a shorted capacitor of wurtzite ZnO (0001) between N-ended VN(111) electrodes, 8 cation planes thick, rock-salt VN strained to fit the film, abrupt single-domain model, at the interface that the polarization points toward by r²SCAN+rVV10 (remark: not checked against measurements; an electrode reconstructed) → area-normalised count of contacts from film zinc to electrode nitrogen 11.1 per nm², minimum Zn(film)–N(electrode) interatomic distance d_min 2.07 Å, ⟨d⟩ of Zn(film)–N(electrode) contacts 2.13 Å, area-normalised count of contacts from film zinc to electrode vanadium 11.1 per nm², minimum Zn(film)–V(electrode) interatomic distance d_min 2.86 Å, ⟨d⟩ of Zn(film)–V(electrode) contacts 3.08 Å